[r2SCAN] HfCoGe(001) surface [Pnma], 3.6 Å slab: surface energy per unit area = 2.31 J/m²